r2SCAN predicts that Ba2In2O5 (Ima2) (carriers: electrons, per-atom: 0.02) has a superconducting temperature with 0.02 electrons per atom in r2SCAN of 0.2 K, a superconducting temperature by anisotropic theory with 0.02 electrons per atom in r2SCAN of 0.2 K, an electron-phonon coupling λ with 0.02 electrons per atom in r2SCAN of 0.32 and a logarithmic mean energy of the phonons that couple with 0.02 electrons per atom in r2SCAN of 22.2 meV.